Relaxed structures from a DFT study of the aqueous equilibrium [Zr(OH)2(H2O)6]²⁺ + C4H6O5 ⇌ [Zr(C4H4O5)(H2O)5]²⁺ + 3 H2O; ligand, in any protonation state: L-malate

They can include metastable forms and fragments. Learned potentials proposed many of the starting structures.

A dissolved species (4 C, 16 H, 11 O and 1 Zr atoms, charge +2, singlet), relaxed in B3LYP-D4 in a continuum of water:
32
pbc="F F F"
Zr 0.883 -0.265 -0.307
O -0.459 0.698 0.846
C -1.39 0.044 1.68
C -2.825 0.261 1.17
C -3.202 1.714 0.943
O -2.243 2.52 0.497
O -4.334 2.138 1.105
C -1.042 -1.447 1.705
O -0.076 -1.758 0.89
O -1.63 -2.251 2.422
H -1.302 0.434 2.709
H -3.549 -0.181 1.866
H -2.944 -0.24 0.194
O 0.281 1.268 -1.892
O 2.707 0.04 -1.695
O 2.448 -0.753 1.225
O 1.958 1.663 0.35
O -0.783 -1.044 -1.63
O 1.655 -2.336 -0.947
H -1.378 2.015 0.471
H -0.654 1.537 -1.89
H 0.799 2.088 -1.956
H 2.589 0.281 -2.629
H 3.462 -0.57 -1.656
H 2.722 -1.673 1.378
H 3.231 -0.188 1.329
H 1.387 2.361 0.711
H 2.567 2.088 -0.278
H -0.735 -0.936 -2.595
H -1.094 -1.95 -1.462
H 1.097 -3.081 -0.665
H 1.852 -2.476 -1.889

A dissolved species (4 C, 16 H, 11 O and 1 Zr atoms, charge +2, singlet), relaxed in B3LYP-D4 in a continuum of water:
32
pbc="F F F"
Zr 1.192 -0.428 -0.374
O -0.391 1.145 0.227
C -1.365 0.85 1.237
C -2.735 1.419 0.902
C -3.421 0.815 -0.3
O -4.637 1.274 -0.58
O -2.952 -0.057 -1.015
C -1.34 -0.67 1.432
O -0.352 -1.271 0.85
O -2.188 -1.225 2.123
H -1.036 1.293 2.191
H -3.401 1.292 1.771
H -2.655 2.507 0.74
O 1.747 -2.031 -1.87
O -0.506 -0.744 -1.83
O 3.519 -0.474 -0.578
O 2.121 -2.127 0.921
O 1.889 0.559 1.554
O 1.685 1.115 -1.515
H -0.136 2.083 0.235
H -4.938 1.95 0.054
H 1.235 -2.176 -2.683
H 2.688 -2.144 -2.088
H -0.386 -0.34 -2.706
H -1.411 -0.478 -1.517
H 4.077 -0.628 0.203
H 3.84 0.348 -0.986
H 2.756 -2.753 0.538
H 1.44 -2.658 1.367
H 2.728 0.263 1.946
H 1.882 1.529 1.61
H 1.051 1.761 -1.858

A dissolved species (4 C, 14 H, 10 O and 1 Zr atoms, charge +2, singlet), relaxed in B3LYP-D4 in a continuum of water:
29
pbc="F F F"
Zr 1 -0.719 0.049
O 0.204 1.062 -0.297
C -0.688 1.701 0.58
C -1.898 2.304 -0.125
C -2.865 1.342 -0.763
O -3.862 1.971 -1.373
O -2.801 0.12 -0.735
C -1.034 0.72 1.712
O -1.879 0.959 2.567
O -0.302 -0.361 1.683
H -0.17 2.544 1.075
H -2.475 2.913 0.59
H -1.556 3.004 -0.904
O 1.184 -2.481 1.438
O -0.814 -1.606 -0.808
O 2.367 0.2 -1.479
O 1.886 -2.398 -1.208
O 2.709 -0.074 1.332
H -4.475 1.324 -1.772
H 1.992 -3.018 1.497
H 0.808 -2.417 2.332
H -1.596 -0.986 -0.795
H -0.81 -2.088 -1.651
H 2.393 1.17 -1.54
H 3.265 -0.129 -1.661
H 1.583 -3.312 -1.065
H 2.013 -2.296 -2.167
H 2.7 -0.245 2.29
H 3.122 0.796 1.197

A dissolved species (4 C, 14 H, 10 O and 1 Zr atoms, charge +2, singlet), relaxed in B3LYP-D4 in a continuum of water:
29
pbc="F F F"
Zr -1.251 -0.076 -0.837
O 0.211 -1.18 0.452
C 0.368 -0.908 1.852
C 1.824 -0.771 2.267
C 2.559 0.434 1.738
O 3.771 0.548 2.265
O 2.126 1.24 0.927
C -0.499 0.32 2.134
O -1.252 0.684 1.141
O -0.479 0.866 3.229
H -0.071 -1.744 2.419
H 2.382 -1.67 1.957
H 1.883 -0.749 3.366
O -2.781 -1.213 -0.78
O -1.671 0.545 -2.994
O -2.409 1.846 -0.831
O 0.614 1.089 -1.267
O -0.215 -1.694 -2.044
H 0.536 -2.061 0.196
H 4.227 1.329 1.892
H -3.509 -1.831 -0.913
H -0.903 0.65 -3.583
H -2.311 -0.004 -3.479
H -2.333 2.447 -0.071
H -2.505 2.38 -1.637
H 1.201 1.183 -0.471
H 0.605 1.938 -1.737
H 0.632 -1.465 -2.464
H -0.752 -2.132 -2.727

A dissolved species with 12 outer waters (4 C, 40 H, 23 O and 1 Zr atoms, charge +2, singlet), relaxed in B3LYP-D4 in a continuum of water:
68
pbc="F F F"
Zr 0.643 -0.718 -0.086
O -0.53 0.158 1.343
C -1.449 -0.569 2.103
C -2.871 -0.496 1.492
C -3.328 0.918 1.225
O -2.783 1.552 0.178
O -4.18 1.492 1.879
C -0.993 -2.031 2.117
O -0.033 -2.276 1.298
O -1.536 -2.886 2.833
H -1.48 -0.189 3.139
H -3.587 -0.964 2.178
H -2.872 -1.039 0.536
O -0.569 0.855 -1.274
O 1.753 -0.447 -2.055
O 2.521 -1.091 0.979
O 1.661 1.239 0.25
O -1.069 -1.685 -1.146
O 1.445 -2.844 -0.782
H -1.989 1.107 -0.226
H -0.983 0.598 -2.135
H -0.203 1.776 -1.381
H 1.678 0.393 -2.588
H 2.687 -0.71 -2.091
H 2.782 -2.01 1.25
H 2.906 -0.437 1.64
H 1.192 1.951 0.751
H 2.341 1.653 -0.352
H -1.467 -1.341 -1.983
H -1.141 -2.673 -1.124
H 0.713 -3.517 -0.846
H 1.885 -2.856 -1.647
O -1.691 4.153 0.216
H -2.215 4.962 0.315
H -2.328 3.41 0.202
O -1.418 -5.31 1.528
H -1.414 -4.491 2.083
H -0.706 -5.861 1.889
O -0.78 -4.333 -0.9
H -0.961 -4.99 -1.589
H -1.025 -4.748 -0.027
O 3.421 2.428 -1.345
H 3.021 2.267 -2.227
H 4.292 2.004 -1.374
O -2.024 -0.266 -3.204
H -2.904 0.16 -3.032
H -1.92 -0.35 -4.163
O 0.196 3.4 -1.627
H -0.498 3.809 -1.057
H 1.033 3.592 -1.175
O 3.035 -3.693 1.422
H 3.948 -3.971 1.252
H 2.573 -3.792 0.567
O -4.287 0.948 -2.339
H -3.94 1.312 -1.504
H -4.596 1.72 -2.839
O 3.605 0.493 2.775
H 4.345 0.988 2.391
H 2.999 1.183 3.153
O 0.074 2.703 1.852
H -0.361 1.818 1.752
H -0.515 3.348 1.408
O 1.704 1.837 -3.452
H 1.739 1.85 -4.42
H 1.001 2.46 -3.187
O 1.893 2.318 3.862
H 1.228 2.585 3.185
H 2.328 3.141 4.131

A dissolved species with 12 outer waters (4 C, 40 H, 23 O and 1 Zr atoms, charge +2, singlet), relaxed in B3LYP-D4 in a continuum of water:
68
pbc="F F F"
Zr 0.555 0.081 0.563
O -1.05 0.934 1.502
C -1.872 0.273 2.432
C -3.353 0.575 2.164
C -3.664 2.055 2.05
O -2.725 2.816 1.492
O -4.727 2.543 2.398
C -1.538 -1.216 2.376
O -0.467 -1.476 1.712
O -2.234 -2.074 2.938
H -1.619 0.611 3.456
H -3.986 0.145 2.949
H -3.65 0.125 1.202
O -0.003 1.496 -1.063
O 2.457 0.563 -0.549
O 1.884 -0.158 2.352
O 1.357 2.134 1.337
O -0.763 -0.975 -0.95
O 1.579 -1.964 0.172
H -1.913 2.234 1.316
H -0.968 1.712 -1.209
H 0.505 2.339 -1.136
H 2.43 0.396 -1.529
H 3.295 0.136 -0.217
H 2.476 -0.957 2.449
H 2.425 0.633 2.516
H 0.779 2.6 1.997
H 1.564 2.789 0.635
H -0.588 -0.79 -1.918
H -0.782 -1.964 -0.847
H 0.928 -2.693 0.024
H 2.236 -2.043 -0.571
O -2.553 2.068 -1.553
H -2.906 2.713 -0.922
H -3.039 1.219 -1.384
O 3.437 -2.288 2.244
H 2.822 -2.667 1.585
H 3.553 -2.956 2.937
O -3.524 -0.425 -1.142
H -2.597 -0.721 -1.013
H -3.804 -0.835 -1.975
O -0.12 3.402 3.221
H 0.214 4.281 3.455
H -1.042 3.547 2.952
O 1.538 3.725 -0.915
H 1.133 4.607 -0.918
H 2.331 3.799 -1.471
O 3.402 -2.231 -1.822
H 3.461 -3.079 -2.287
H 3.088 -1.568 -2.482
O -1.942 -4.484 1.638
H -2.022 -3.666 2.19
H -1.454 -5.115 2.188
O -1.728 1.741 -4.173
H -2.069 2.028 -3.296
H -1.17 2.472 -4.48
O -0.32 -0.47 -3.531
H -0.583 -1.178 -4.138
H -0.827 0.341 -3.813
O 4.701 -0.758 0.164
H 4.507 -1.396 -0.554
H 4.479 -1.252 0.978
O -0.497 -3.601 -0.462
H -1.029 -3.981 0.289
H -0.473 -4.272 -1.16
O 2.339 -0.105 -3.153
H 2.743 0.433 -3.85
H 1.383 -0.21 -3.392

A dissolved species with 12 outer waters (4 C, 38 H, 22 O and 1 Zr atoms, charge +2, singlet), relaxed in B3LYP-D4 in a continuum of water:
65
pbc="F F F"
Zr 0.199 0.027 -0.2
O -0.639 1.89 -0.425
C -1.532 2.447 0.503
C -2.747 3.095 -0.155
C -3.689 2.168 -0.882
O -4.61 2.813 -1.568
O -3.646 0.94 -0.832
C -1.871 1.384 1.549
O -2.702 1.58 2.445
O -1.173 0.305 1.439
H -1.022 3.25 1.071
H -3.345 3.62 0.609
H -2.411 3.871 -0.859
O 0.486 -1.653 1.177
O -1.574 -0.707 -1.213
O 1.391 0.889 -1.887
O 1.049 -1.656 -1.413
O 1.891 0.786 0.93
H -5.244 2.176 -2.035
H 1.35 -2.17 1.14
H 0.232 -1.569 2.137
H -2.398 -0.168 -1.125
H -1.673 -1.453 -1.885
H 1.376 1.873 -1.987
H 2.352 0.62 -1.833
H 0.718 -2.572 -1.217
H 1.019 -1.569 -2.401
H 2.04 0.544 1.905
H 2.241 1.714 0.768
O -1.627 -2.678 -2.93
H -0.899 -2.365 -3.508
H -1.193 -3.342 -2.353
O 2.275 0.138 3.414
H 1.478 -0.386 3.656
H 3.009 -0.515 3.371
O 2.754 3.239 0.462
H 3.679 3.253 0.173
H 2.23 3.509 -0.328
O 1.015 3.545 -1.647
H 0.226 3.119 -1.215
H 0.684 4.2 -2.278
O 3.891 0.173 -1.304
H 4.14 -0.724 -1.578
H 3.648 0.088 -0.365
O 2.759 -2.972 1.107
H 3.177 -2.846 0.242
H 3.372 -2.555 1.757
O -0.001 -1.407 3.795
H 0.099 -2.209 4.329
H -0.866 -0.997 4.069
O -2.327 -0.21 4.499
H -2.532 0.411 3.756
H -3.075 -0.827 4.526
O 0.716 -1.588 -4.096
H 0.683 -0.707 -4.502
H 1.33 -2.099 -4.647
O -6.338 1.27 -2.807
H -6.261 1.346 -3.772
H -6.195 0.327 -2.622
O -0.041 -4.107 -1.065
H -0.39 -4.275 -0.175
H 0.487 -4.891 -1.286
O 4.314 -1.739 3.04
H 5.149 -1.349 2.736
H 4.56 -2.307 3.788

A dissolved species with 12 outer waters (4 C, 38 H, 22 O and 1 Zr atoms, charge +2, singlet), relaxed in B3LYP-D4 in a continuum of water:
65
pbc="F F F"
Zr 0.578 0.24 -0.024
O -0.049 2.15 -0.402
C -0.828 2.902 0.493
C -2.002 3.605 -0.181
C -3.097 2.714 -0.714
O -3.988 3.369 -1.426
O -3.192 1.508 -0.492
C -1.222 2 1.664
O -1.986 2.373 2.562
O -0.645 0.845 1.643
H -0.205 3.699 0.942
H -2.478 4.296 0.535
H -1.631 4.232 -1.005
O 0.517 -1.431 1.431
O -1.388 -0.426 -0.813
O 1.905 0.866 -1.667
O 1.149 -1.548 -1.192
O 2.355 0.757 1.165
H -4.726 2.759 -1.758
H 1.208 -2.144 1.41
H 0.304 -1.252 2.387
H -2.086 0.264 -0.666
H -1.419 -0.672 -1.795
H 2.021 1.836 -1.849
H 2.783 0.397 -1.819
H 0.83 -2.473 -0.994
H 1.264 -1.486 -2.175
H 2.218 0.874 2.158
H 3.072 0.072 1.057
O -2.112 -3.031 0.099
H -1.921 -2.093 -0.116
H -2.272 -3.04 1.055
O 2.337 -3.403 1.164
H 2.475 -4.008 1.909
H 1.736 -3.867 0.538
O 1.261 -1.386 -3.878
H 1.575 -2.152 -4.385
H 1.739 -0.622 -4.239
O 1.734 3.532 -1.874
H 1.385 3.839 -2.724
H 0.945 3.235 -1.356
O 4.061 -1.272 0.692
H 4.877 -1.39 1.203
H 3.527 -2.086 0.841
O 0.318 -4.008 -0.599
H 0.232 -4.627 -1.339
H -0.606 -3.78 -0.312
O 0.064 -0.942 4.027
H -0.802 -0.497 4.238
H 0.164 -1.67 4.658
O 1.927 1.042 3.735
H 1.301 0.309 3.955
H 2.713 0.887 4.281
O 4.2 -0.387 -1.906
H 4.143 -1.127 -2.529
H 4.236 -0.801 -1.01
O -1.453 -1.013 -3.361
H -0.527 -1.185 -3.647
H -1.937 -1.832 -3.55
O -2.245 0.387 4.452
H -2.18 1.136 3.807
H -2.302 0.806 5.325
O -5.972 1.902 -2.323
H -5.921 0.983 -2.014
H -5.964 1.838 -3.292
